{"compound": "Si2CGe", "space_group": "P63mc, hexagonal", "system": "-1.5% biaxial strain parallel to (0001)", "method": "r2SCAN", "density of electronic states g(E) within roughly 0.2 eV on either side of the Fermi level [states/eV per atom]": 0.172, "strain energy [meV per atom]": 4.917, "half-trace of the in-plane stress tensor (compression negative) [GPa]": -3.494}
{"compound": "Ti3In", "space_group": "I4/mmm, tetragonal", "method": "HSE06", "density of electronic states g(E) within roughly 0.2 eV on either side of the Fermi level [states/eV per atom]": 0.549, "average band velocity magnitude at EF [10⁵ m/s]": 3.916}
{"compound": "Ti3ZnGa3Ge2", "space_group": "P-62m", "system": "on the lattice of Sc3ZnGa3Ge2", "method": "r2SCAN", "density of electronic states g(E) within roughly 0.2 eV on either side of the Fermi level [states/eV per atom]": 0.735}
{"compound": "epsilon-Cu3Sn", "space_group": "Pmmn", "system": "-1.2% biaxial strain in the (010) plane", "method": "PBEsol", "density of electronic states g(E) within roughly 0.2 eV on either side of the Fermi level [states/eV per atom]": 0.259, "strain energy [meV per atom]": 2.005, "half-trace of the in-plane stress tensor (compression negative) [GPa]": -1.979}
{"compound": "TaAu", "space_group": "P4/mmm", "method": "PBEsol", "density of electronic states g(E) within roughly 0.2 eV on either side of the Fermi level [states/eV per atom]": 0.691, "average band velocity magnitude at EF [10⁵ m/s]": 6.150}
{"compound": "CaZr2Ir2", "space_group": "I4/mmm, tetragonal", "system": "-3% biaxial strain parallel to (001)", "method": "LDA", "density of electronic states g(E) within roughly 0.2 eV on either side of the Fermi level [states/eV per atom]": 0.657}
{"compound": "Ta2CrFe", "space_group": "Fm-3m, cubic", "method": "v2-sregTM", "density of electronic states g(E) within roughly 0.2 eV on either side of the Fermi level [states/eV per atom]": 0.350, "average band velocity magnitude at EF [10⁵ m/s]": 3.848}
{"compound": "Ta2Nb2CN", "space_group": "Pm", "system": "on the lattice of Ta2V2CN", "method": "HSE06", "density of electronic states g(E) within roughly 0.2 eV on either side of the Fermi level [states/eV per atom]": 0.281}
{"compound": "TiNi5Sb", "space_group": "P4/mmm, tetragonal", "method": "WC", "density of electronic states g(E) within roughly 0.2 eV on either side of the Fermi level [states/eV per atom]": 0.625}
{"compound": "WPtCu", "space_group": "P4/nmm, tetragonal", "system": "ε_biax = +2% in the (110) plane, all other strains zero", "method": "HSE06", "density of electronic states g(E) within roughly 0.2 eV on either side of the Fermi level [states/eV per atom]": 0.347, "strain energy [meV per atom]": 15.53, "half-trace of the in-plane stress tensor (compression negative) [GPa]": 8.226}
{"compound": "Ta2Ru3Al", "space_group": "P4/mmm", "method": "mBEEF", "density of electronic states g(E) within roughly 0.2 eV on either side of the Fermi level [states/eV per atom]": 0.745}
{"compound": "CaZn2AlSi", "space_group": "I-4m2, tetragonal", "method": "r2SCAN", "density of electronic states g(E) within roughly 0.2 eV on either side of the Fermi level [states/eV per atom]": 0.174, "polarization-averaged intraband plasma energy [eV]": 5.079, "in-plane Drude plasma frequency [eV]": 6.077, "intraband plasma frequency ωp (E ∥ c) [eV]": 1.877, "orientationally averaged ρλ figure of merit [10⁻¹⁶ Ω m²]": 20.51, "resistivity–mean free path product in the basal plane [10⁻¹⁶ Ω m²]": 14.45}
{"compound": "Cu3PTe4", "space_group": "P-43m", "method": "PBEsol", "density of electronic states g(E) within roughly 0.2 eV on either side of the Fermi level [states/eV per atom]": 0.392, "VRH shear modulus G [GPa]": 18.22, "Young's modulus E in the Hill approximation [GPa]": 49.84, "second-order elastic constant C11 [GPa]": 79.54, "second-order elastic constant C12 [GPa]": 54.30, "second-order elastic constant C44 [GPa]": 23.31}
{"compound": "Ta2Li", "space_group": "P21/m, monoclinic", "system": "at the lattice parameters of Ta2Cu", "method": "PBEsol", "density of electronic states g(E) within roughly 0.2 eV on either side of the Fermi level [states/eV per atom]": 1.060}
{"compound": "Zr2InC", "space_group": "R3m, rhombohedral", "method": "mBEEF", "density of electronic states g(E) within roughly 0.2 eV on either side of the Fermi level [states/eV per atom]": 0.261, "average band velocity magnitude at EF [10⁵ m/s]": 5.792}
{"compound": "Cr4N", "space_group": "Cmmm", "system": "at 7.5 GPa", "method": "SCAN", "density of electronic states g(E) within roughly 0.2 eV on either side of the Fermi level [states/eV per atom]": 1.067}
{"compound": "YScAuAg", "space_group": "F-43m, cubic", "method": "vdW-DF3-opt1", "density of electronic states g(E) within roughly 0.2 eV on either side of the Fermi level [states/eV per atom]": 0.756, "average band velocity magnitude at EF [10⁵ m/s]": 3.994}
{"compound": "Mg4LaAg", "space_group": "P4/mmm, tetragonal", "system": "at the lattice parameters of Mg4ScAg", "method": "PBEsol", "density of electronic states g(E) within roughly 0.2 eV on either side of the Fermi level [states/eV per atom]": 0.549}
{"compound": "MgPtPd2", "space_group": "P4/mmm, tetragonal", "system": "-1% biaxial strain parallel to (001)", "method": "LDA", "density of electronic states g(E) within roughly 0.2 eV on either side of the Fermi level [states/eV per atom]": 0.969, "average band velocity magnitude at EF [10⁵ m/s]": 3.893, "strain energy [meV per atom]": 1.384, "half-trace of the in-plane stress tensor (compression negative) [GPa]": -1.672}
{"compound": "Ba2TaSnO6", "space_group": "Fm-3m, cubic", "method": "PBEsol", "density of electronic states g(E) within roughly 0.2 eV on either side of the Fermi level [states/eV per atom]": 0.199, "VRH shear modulus G [GPa]": 65.03, "Young's modulus E in the Hill approximation [GPa]": 169.1, "second-order elastic constant C11 [GPa]": 252.9, "second-order elastic constant C12 [GPa]": 84.67, "second-order elastic constant C44 [GPa]": 54.69}
{"compound": "OsAu5", "space_group": "Cmmm, orthorhombic", "method": "LDA", "density of electronic states g(E) within roughly 0.2 eV on either side of the Fermi level [states/eV per atom]": 0.822}
{"compound": "SrAg2PbS4", "space_group": "I-42m, tetragonal", "system": "uniaxial strain ε = +1.5% along [100]", "method": "AM05", "density of electronic states g(E) within roughly 0.2 eV on either side of the Fermi level [states/eV per atom]": 0.581}
{"compound": "ScNbCr4", "space_group": "F-43m, cubic", "method": "LDA", "density of electronic states g(E) within roughly 0.2 eV on either side of the Fermi level [states/eV per atom]": 0.563}
{"compound": "TiCoAl2", "space_group": "P4/mmm, tetragonal", "method": "r2SCAN", "density of electronic states g(E) within roughly 0.2 eV on either side of the Fermi level [states/eV per atom]": 0.624, "average band velocity magnitude at EF [10⁵ m/s]": 3.867, "spin polarization near the Fermi level [%]": -17.04, "maximum site-projected spin moment [μ_B]": 1.659}
{"compound": "ScLaCuGa", "space_group": "F-43m, cubic", "method": "HSE06", "density of electronic states g(E) within roughly 0.2 eV on either side of the Fermi level [states/eV per atom]": 0.586, "average band velocity magnitude at EF [10⁵ m/s]": 3.402, "VRH shear modulus G [GPa]": 29.29, "Young's modulus E in the Hill approximation [GPa]": 76.65, "second-order elastic constant C11 [GPa]": 104.0, "second-order elastic constant C12 [GPa]": 48.00}
{"compound": "ordered Hf0.5Ti0.5Te2", "space_group": "P2/m, monoclinic", "system": "under 6 GPa", "method": "LDA", "density of electronic states g(E) within roughly 0.2 eV on either side of the Fermi level [states/eV per atom]": 0.386}
{"compound": "Y3MoRu4", "space_group": "P4/mmm, tetragonal", "method": "LAK", "density of electronic states g(E) within roughly 0.2 eV on either side of the Fermi level [states/eV per atom]": 0.570}
{"compound": "Pb3Ge5", "space_group": "Amm2, orthorhombic", "system": "at the lattice parameters of Sn3Ge5", "method": "mBEEF", "density of electronic states g(E) within roughly 0.2 eV on either side of the Fermi level [states/eV per atom]": 0.138}
{"compound": "CoPt2NiSi2", "space_group": "R3m", "system": "-0.75% biaxial strain in the (0001) plane", "method": "r2SCAN", "density of electronic states g(E) within roughly 0.2 eV on either side of the Fermi level [states/eV per atom]": 0.319, "strain energy [meV per atom]": 1.287, "half-trace of the in-plane stress tensor (compression negative) [GPa]": -1.964}
{"compound": "Pt3Zn", "space_group": "I4/mmm", "system": "on the lattice of Ir3Zn", "method": "r2SCAN+SOC", "density of electronic states g(E) within roughly 0.2 eV on either side of the Fermi level [states/eV per atom]": 0.873, "average band velocity magnitude at EF [10⁵ m/s]": 2.536}
{"compound": "CaCu4In", "space_group": "F-43m, cubic", "system": "uniaxial strain ∥ [001]: +1.5%, transverse dimensions constant", "method": "WC", "density of electronic states g(E) within roughly 0.2 eV on either side of the Fermi level [states/eV per atom]": 0.486}
{"compound": "TiTaPd2Si2", "space_group": "Amm2, orthorhombic", "method": "rVV10", "density of electronic states g(E) within roughly 0.2 eV on either side of the Fermi level [states/eV per atom]": 0.778}